Simulation summary

SCAN run on TiN (titanium(III) nitride), (111)-plane biaxial strain: +0.8% finished: calculated electronic band gap = 0.00 eV; vs experiment: unstrained TiN (rock-salt (B1), Fm-3m): band gap 0 eV (a metal, no gap)